DFT results

OH-terminated amorphous SiO<sub>2</sub> (4.1 OH nm⁻²), band of the rock of CH3 bonded to N (mixed with the bend of OH bonded to Si; umbrella of CH3 bonded to Si; the higher in wavenumber of 2 such; 2 modes per cell) at the reacting site after the step O-H* + SiMe3(NMe2) → O-SiMe2(NMe2)* + CH4, 1.5 nm² cell; r2SCAN+rVV10 (remark: such values missed their lab check in r2SCAN+rVV10; one small patch, and a learned potential made the glass; noisy force constants; the product may have lower forms); lowest harmonic normal-mode frequency within the band 1262 cm-1; highest harmonic normal-mode frequency within the band 1285 cm-1
β-Si<sub>3</sub>N<sub>4</sub>(0001) with 6.0 NH<sub>2</sub>/nm² and 6.0 NH/nm², band of the symmetric N-C stretch of CH3 bonded to N (mixed with the rock of CH3 bonded to N; 2 modes per cell) at the reacting site after the step N-H* + SiMe2(NMe2)2 → N-SiMe(NMe2)2* + CH4, 1.5 nm² cell; r2SCAN+rVV10 (remark: such values missed their lab check in r2SCAN+rVV10; the product may have lower forms); lowest harmonic normal-mode frequency within the band 992 cm-1; highest harmonic normal-mode frequency within the band 1007 cm-1; ν̃_harm (E ⊥ surface) 1007 cm-1; harmonic frequency ω as probed by a surface-parallel IR field 995 cm-1
otherwise H-covered Si0.25Ge0.75(001)-2×1, band of the antisymmetric deformation of SiH3 bonded to Si (4 modes per cell) at the reacting site after the step Si2H6(g) → SiH3* + SiH3* (at the two atoms of one dimer (bare Si and bare Si)), 2.5 nm² cell; r2SCAN+rVV10 (remark: the product may have lower forms); lowest harmonic normal-mode frequency within the band 933 cm-1; highest harmonic normal-mode frequency within the band 939 cm-1
H-terminated diamond(111) (one H per surface C atom), band of the antisymmetric C-H stretch of CH3 bonded to Si (6 modes per cell) at the reacting site after the step C-H* + SiMe3(NMe2) → C-SiMe3* + HNMe2, 0.9 nm² cell; r2SCAN+rVV10 (remark: the product may have lower forms); lowest harmonic normal-mode frequency within the band 3073 cm-1; highest harmonic normal-mode frequency within the band 3104 cm-1; ν̃_harm (E ⊥ surface) 3080 cm-1; harmonic frequency ω as probed by a surface-parallel IR field 3086 cm-1
hydroxylated monoclinic ZrO2(-111), with 2.3 terminal OH, 2.3 bridging OH and 2.3 H2O per nm², band of the torsion of OH2 bonded to Zr (3 modes per cell), 1.3 nm² cell; r2SCAN+rVV10 (remark: such values missed their lab check in r2SCAN+rVV10); lowest harmonic normal-mode frequency within the band 513 cm-1; highest harmonic normal-mode frequency within the band 518 cm-1
ZnS(110) (B3 structure) with a partially dissociated H<sub>2</sub>S layer (1:1 with surface Zn, one-third present as SH + H), band of the wag of SH2 bonded to Zn (the lower in wavenumber of 2 such; 3 modes per cell), 1.2 nm² cell; r2SCAN+rVV10; lowest harmonic normal-mode frequency within the band 496 cm-1; highest harmonic normal-mode frequency within the band 515 cm-1
NH<sub>2</sub>/NH<sub>3</sub>-terminated AlN(0001) (3:1 ratio, all surface Al atoms capped), band of the N-H stretch of hydrogen-bonded NH2 bonded to Al (3 modes per cell), 1.0 nm² cell; r2SCAN+rVV10 (remark: the slab has an unscreened polarization field); lowest harmonic normal-mode frequency within the band 3389 cm-1; highest harmonic normal-mode frequency within the band 3394 cm-1
Ru(0001) with no preadsorbed species, band of the rock of CH3 bonded to N (the 3rd highest in wavenumber of 3 such; 2 modes per cell) at the reacting site before the step NMe2* + H* → HNMe2 (earlier: HNMe2 dissociates at a bond to H), 1.0 nm² cell; r2SCAN+rVV10 (remark: such values missed their lab check in r2SCAN+rVV10); lowest harmonic normal-mode frequency within the band 1040 cm-1; highest harmonic normal-mode frequency within the band 1065 cm-1
H-covered Si(110), band of the Si-H stretch of SiH bonded to three Si (2 modes per cell) at the reacting site before the step H* + H* → H2(g) (at two bonded surface atoms (Si-H and Si-H)), 1.3 nm² cell; r2SCAN+rVV10; lowest harmonic normal-mode frequency within the band 2142 cm-1; highest harmonic normal-mode frequency within the band 2147 cm-1; ν̃_harm (E ⊥ surface) 2147 cm-1; harmonic frequency ω as probed by a surface-parallel IR field 2142 cm-1
hydroxylated monoclinic HfO<sub>2</sub>(-111) slab carrying 2.3 bridging and 2.3 terminal OH groups per square nanometer, band of the bend of OH bonded to two Hf (the lower in wavenumber of 2 such; 2 modes per cell) at the reacting site before the step O-H* + SiMe3(NMe2) → O-SiMe3* + HNMe2, 1.3 nm² cell; r2SCAN+rVV10 (remark: such values missed their lab check in r2SCAN+rVV10); lowest harmonic normal-mode frequency within the band 923 cm-1; highest harmonic normal-mode frequency within the band 943 cm-1
hydroxylated α-Al<sub>2</sub>O<sub>3</sub>(0001) with a bridging OH density of 15.3 nm⁻², band of the Al-O stretch of OH bonded to two Al (mixed with the motion of the slab's own bonds; 2 modes per cell) at the reacting site after the step O-H* + O-HfCl3* → (O)2HfCl2* + HCl (earlier: HfCl4 binds at O-H and loses Cl as HCl), 1.4 nm² cell; r2SCAN+rVV10 (remark: such values missed their lab check in r2SCAN+rVV10; the product may have lower forms; less sure, as it couples to atoms that were held); lowest harmonic normal-mode frequency within the band 668 cm-1; highest harmonic normal-mode frequency within the band 678 cm-1; ν̃_harm (E ⊥ surface) 678 cm-1; harmonic frequency ω as probed by a surface-parallel IR field 669 cm-1
H-passivated Si<sub>0.5</sub>Ge<sub>0.5</sub>(100)-2×1 surface with one H atom per dimer atom, band of the bend of GeH bonded to Ge and two Si (2 modes per cell) at the reacting site before the step Si-H* + Hf(NMe2)4 → Si-Hf(NMe2)3* + HNMe2, 1.2 nm² cell; r2SCAN+rVV10 (remark: one random arrangement of the alloy); lowest harmonic normal-mode frequency within the band 558 cm-1; highest harmonic normal-mode frequency within the band 568 cm-1
otherwise H-terminated Ge(001)-2×1, band of the Ge-Si stretch of SiH3 bonded to Ge (2 modes per cell) at the reacting site after the step Si2H6(g) → SiH3* + SiH3* (at the two atoms of one dimer (bare Ge and bare Ge)), 2.6 nm² cell; r2SCAN+rVV10 (remark: the product may have lower forms); lowest harmonic normal-mode frequency within the band 345 cm-1; highest harmonic normal-mode frequency within the band 350 cm-1
hydroxylated MgO(111), with 13.1 bridging OH per nm², band of the antisymmetric deformation of CH3 bonded to Si (6 modes per cell) at the reacting site after the step O-H* + SiMe3(NMe2) → O-SiMe3* + HNMe2, 0.9 nm² cell; r2SCAN+rVV10 (remark: such values missed their lab check in r2SCAN+rVV10; the product may have lower forms); lowest harmonic normal-mode frequency within the band 1443 cm-1; highest harmonic normal-mode frequency within the band 1485 cm-1
fluorinated rutile SnO2(110), with 4.7 terminal F and 4.7 bridging F per nm², band of the Sn-F stretch of F bonded to Sn (6 modes per cell), 1.3 nm² cell; r2SCAN+rVV10 (remark: such values missed their lab check in r2SCAN+rVV10); lowest harmonic normal-mode frequency within the band 636 cm-1; highest harmonic normal-mode frequency within the band 659 cm-1
GaN(0001), with H on three in four of the top Ga atoms, band of the bend of GaH bonded to three N (9 modes per cell), 1.0 nm² cell; r2SCAN+rVV10 (remark: the slab has an unscreened polarization field); lowest harmonic normal-mode frequency within the band 544 cm-1; highest harmonic normal-mode frequency within the band 576 cm-1
hydroxylated β-Ga2O3(010), with 5.8 terminal OH and 5.8 bridging OH per nm², band of the antisymmetric Ga-O stretch of OH bonded to two Ga (mixed with the skeletal bend at OH bonded to two Ga; Ga-O stretch of OH bonded to Ga; 8 modes per cell), 1.4 nm² cell; r2SCAN+rVV10 (remark: such values missed their lab check in r2SCAN+rVV10; noisy force constants; less sure, as it couples to atoms that were held); lowest harmonic normal-mode frequency within the band 571 cm-1; highest harmonic normal-mode frequency within the band 615 cm-1; ν̃_harm (E ⊥ surface) 584 cm-1; harmonic frequency ω as probed by a surface-parallel IR field 591 cm-1